## SiO2 [P6322], -3% uniaxial strain along [1-100], other dimensions held
HSE06 results
effective mass of electrons: 0.57 m0
observed: SiO2 (amorphous): electron mass = 0.5 m_e (film, tunnelling effective mass, thermally grown thin oxide, Fowler-Nordheim tunnelling)

## KCN5O2 [Cc], -0.5% biaxial strain in the (001) plane
r2SCAN results
remark: doubtful
effective mass of electrons: 5.30 m0

## HfTeSe4 [P2/m]
TASK results
effective mass of electrons: 0.23 m0

## MnBr2 [P4/nbm]
HSE06 results
effective mass of electrons: 0.43 m0